DFT results

cyclic adsorbate CH(SiI2)CHCHCHCH on the Si termination of TiSi(210) (lattice constants a > c > b) / rev-vdW-DF2 (remark: some starts fell apart, so it may be short-lived) / minimum bond length from adsorbed-species iodine to surface titanium 2.94 Å / minimum bond length from adsorbed-species silicon to surface titanium 2.46 Å / nearest-neighbor distance from adsorbate Si to surface Si 2.73 Å / minimum bond length from adsorbed-species carbon to surface silicon 1.98 Å / minimum bond length from adsorbed-species carbon to surface titanium 2.37 Å / r_max(I–Si), adsorbate-internal bonds 2.84 Å